DFT results

## Mg2Rh3Al in Cmmm
r²SCAN results
calculated density: 7.53 g/cm3
energy relative to competing phases: 2 meV atom⁻¹
cohesive energy per atom: 4.64 eV atom⁻¹
DOS at the Fermi level: 0.35 per eV per atom